Simulation summary

Formula & Space group & System & Theory & Remark & Result \\
\hline
SiH₂Cl₂ adsorbed on the W-precovered (18.5 nm⁻²), Si-terminated (112) surface of tetragonal WSi₂ & - & surface cell area 1.24 nm² & rev-vdW-DF2 & the surface itself rearranges; an adsorbed state may be short-lived; it may split as it lands; the layer is metastable & Bader net charge Q_ads -1.13 e; Δφ on adsorption -0.04 eV; maximum harmonic vibrational wavenumber of the adsorbate 1584 cm^-1 \\
hydrogen interstitial defect in amorphous Ga-Sn-Zn oxide of metal composition Ga:Sn:Zn = 1:2:4 & - & site mean & HISS + transition-state theory with r2SCAN prefactors & a learned potential made the glass; not checked against measurements & lg(k/s⁻¹) for the lowest-barrier H jump from metal to metal at 100 °C in charge state -1 0.5; lg(k/s⁻¹) for the lowest-barrier H jump from metal to metal at 250 °C in charge state -1 4.3; lg(k/s⁻¹) for the lowest-barrier H jump from metal to metal at 400 °C in charge state -1 6.3 \\
clean In₀.₅Ga₀.₅As(110) & - & O atom (bonded to C) of intact adsorbed CO, surface coverage 0.69 nm⁻² & HSE06 ΔSCF on r2SCAN+rVV10 geometries & not checked against measurements; the alloy is an ordered stand-in; less sure, as electrons probably drifted into a level that the hole pulls down & O 1s core-electron binding energy shift (ΔCEBE) relative to O bound to C in an isolated CO molecule -3.23 eV \\
Ni₃Si (trinickel silicide) & No. 221 & molybdenum at the silicon position (Mo_{Si}), chemical potentials bounded by the elemental phases or spontaneous vacancy formation, competing compounds not considered & optB86b-vdW on r2SCAN geometries & not checked against measurements & solution energy of Mo under Ni-rich conditions, relative to bulk Mo -0.01 eV; solution energy of Mo under Si-rich conditions, relative to bulk Mo 1.80 eV \\
CH3OH adsorbed on Mo(321) precovered with 3.0 (CH3)3CN per nm² & - & 1.67 nm² cell & r2SCAN+rVV10//rev-vdW-DF2 & the same calculation in rev-vdW-DF2 missed its lab check on clean surfaces; the layer has a lower arrangement that the search missed; the search may have missed a lower arrangement of the layer & E_ads (negative if bound) -1.05 eV \\
film of HfO₂ on SiO₂-covered Si(110) & - & O vacancy (charge 0; 3.5 Å into the amorphous HfO2 from the SiO2/HfO2 interface nearest the channel's upper face; nearest its centre are Hf at 2.0 Å, Hf at 2.1 Å and O at 2.1 Å) in a stack & PBEsol on HSE06 geometries & atoms' shifts narrowly missed their lab check; one small model of the interface & defect-induced initial-state Hf 4f CLS of a single atom at 2.0 Å from the centre of the defect -0.10 eV; defect-induced initial-state Hf 4f CLS of a single atom at 2.1 Å from the centre of the defect -0.04 eV; defect-induced initial-state O 1s CLS of a single atom at 2.1 Å from the centre of the defect 0.32 eV; defect-induced initial-state Hf 4f CLS of a single atom at 2.6 Å from the centre of the defect -0.14 eV; defect-induced initial-state O 1s CLS of a single atom at 2.7 Å from the centre of the defect 0.06 eV; defect-induced initial-state O 1s CLS of a single atom at 2.8 Å from the centre of the defect 0.06 eV \\
the aqueous half-reaction [WOCl2(OH)(H2O)2] + e⁻ ⇌ [WCl2(OH)3(H2O)]⁻ & - & - & LC-ωPBE-D3(BJ)/SMD//B3LYP-D4 with no outer waters and a literature proton hydration energy & the same calculation in ωB97M-V/SMD missed its lab check; the method's mean absolute error on like measurements is 0.44 V & standard electrode potential relative to the standard hydrogen electrode (SHE) -0.60 V \\
the reaction SiCl2I* → SiClI* + Cl* on Si/Ti-terminated Ti5Si3(0001) & - & - & RPBE//rev-vdW-DF2 & not checked against measurements; the program warned about an electronic state & energy change of the surface reaction, each species adsorbed on its own -1.28 eV \\
a-In-Ga-O (cation ratio In:Ga = 1:2) & - & O atom (neighbours Ga at 1.85 Å (which has 4 O), Ga at 1.87 Å (4 O), In at 2.28 Å (6 O); 2.34 Å from the defect) at an O vacancy holding one H (charge +1; as H on metal; the missing O was bonded to 1 In and 2 Ga; nearest metals Ga at 1.9 Å, In at 2.3 Å, Ga at 2.5 Å, Ga at 2.8 Å and Ga at 3.5 Å) & LAK ΔSCF on r2SCAN geometries & not checked against measurements; a learned potential made the glass; without the cell's charged background, about 0.2 eV higher per unit of positive charge & O 1s core-level binding energy shift relative to the O average in the defect-free film 0.09 eV \\
Pt_W substitutional defect in amorphous W₅₀Si₂₀N₃₀ & - & mean of the per-site values & r2SCAN & not checked against measurements; a learned potential made the glass; only 2 sites gave a value; sites were chosen for an easy hop of the host's atom & attractive interaction energy with a neighbouring W vacancy (negative if repulsive) 0.21 eV; vacancy-hop activation energy relative to W self-diffusion (migration barrier difference minus binding energy) -1.17 eV \\
subsurface O interstitial in tetragonal MoSi₂(110), Mo/Si-terminated & - & O areal density 1.9 nm⁻², energetically preferred site in the top 2.15 Å of the solid & rev-vdW-DF2 & a host atom moved far off its site & maximal displacement magnitude among host atoms 1.40 angstrom; host-lattice strain energy 1.62 eV \\
surface reaction MoN(PF₃)₃(ads) → MoN(PF₃)₂(ads) + PF₃(ads) on Mo/N-terminated β-Mo₂N(001) & - & - & RPBE//rev-vdW-DF2 & the program warned about an electronic state & barrier height from the adsorbed reactant to the transition state 0.57 eV \\